OH adlayer on Si-terminated MnP-type RhSi(011) (b < a < c), in-plane cell area 1.58 nm² / rev-vdW-DF2 (remark: not checked against measurements; the surface itself rearranges; at best metastable in rev-vdW-DF2; lies above a mixture of thinner and denser layers in rev-vdW-DF2) / mean formation energy per adsorbate (13.3 per nm², against H2O(g) and H2(g)): -0.61 eV
reaction Ru(CH2CHCHCH2)(PhEt)(g) + 8/7 chd(g) → Ru(s) + PhEt(g) + 38/21 C6H6(g) + 15/7 H2(g), PhEt: ethylbenzene, chd: 1,3-cyclohexadiene / CCSD(T) with measured sublimation enthalpies / reaction enthalpy at 298 K: -1.36 eV
Langmuir–Hinshelwood step HCOOH* + F* → HCOO* + HF* on the (110) surface of Mo precovered with 10.7 F per nm², in-plane cell area 1.12 nm² / harmonic transition-state theory on rev-vdW-DF2 (remark: this method missed its lab check on clean surfaces' barriers; an adsorbed state may be short-lived; the layer rearranges into a higher form than its reference, and a lower one may exist; the layer has a lower arrangement that the search missed) / log10 of the backward rate constant in s⁻¹ (300 °C, per site at unit coverages): 10.1
nitrogen incorporated in place of oxygen in an amorphous oxide of In, Ga and Zn in the atomic ratio 3:1:2, where the host O had bonds of 1.95 Å to Ga and 2.08, 2.19 and 2.27 Å to In, Fermi level at the bottom of the conduction band, with respect to 1/2 N2 and 1/2 O2 / HSE06 (remark: a learned potential made the glass; not checked against measurements, and a related check on crystals missed; a single hole may be bound too weakly; one site in one model) / formation energy (charge 0): 4.56 eV
the reaction C2H2* → CHC* + H* on Al-terminated Al3Ti(110) / rev-vdW-DF2 / C-H distance in the transition state (breaking bond): 1.72 Å / magnitude of the transition state's imaginary frequency (rigid slab): 777 cm-1 / net Bader charge on the adsorbate in the transition state: -2.53 e / zero-point correction to the forward barrier: -0.19 eV
SiH(OH)2-GeH3 + HO2⁻ reaction in aqueous solution (Si–Ge bond oxidation, SiGe cluster model), 3 additional explicit waters, etchant concentration 1 mol L⁻¹, via a stepwise oxidation mechanism, not the lowest route located / ωB97M-V/C-PCM//B3LYP-D4 (remark: this method missed its lab check; ωB97M-V's barriers for Ge and SiGe are far above those from measured etch rates) / Gibbs energy barrier at 25 °C (largest rise from the reactants or any minimum reached first): 46.0 kJ/mol
the aqueous cleavage of the Ge-O bond of GeH3-OH by H3PO4, 3 further explicit waters, etchant at 1 mol/L, associative path / r2SCAN-D4/SMD//B3LYP-D4 (remark: this method missed its lab check; a structure keeps a stray imaginary mode) / Gibbs energy of the product complex relative to the separated reactants (25 °C): -7.0 kJ/mol
monoclinic ZrO2, space group P21/c, doped with samarium (18.8% of cation sites) and containing 4.69% compensating oxygen vacancies, stress-free, Zr26Sm6O61 SQS supercell, one configuration / r2SCAN (remark: not checked against measurements) / mean optical permittivity: 4.66